hydroxylated α-Al2O3(0001), with 5.1 terminal OH and 5.1 bridging OH per nm², reaction O-H* + GaMe3 → O-GaMe2* + CH4 (first ligand exchange), 1.37 nm² cell by r2SCAN+rVV10 (remark: charges from the smooth valence density) => net Bader charge of the reacting H at the TS 0.46 e, net Bader charge of the reacting Ga at the TS 1.36 e, net Bader charge of the reacting C at the TS -0.57 e
GaAs (110) surface, OH:Ga = 1:1 and H:As = 1:1 in the top layer, OH on Ga and H on As, reaction O-H* + WF6 → O-WF5* + HF (first ligand exchange), 1.35 nm² supercell by r2SCAN+rVV10 => Bader charge on the reacting H atom in the transition state 0.70 e, Bader charge on the reacting W atom in the transition state 3.41 e, Bader charge on the reacting F atom in the transition state -0.69 e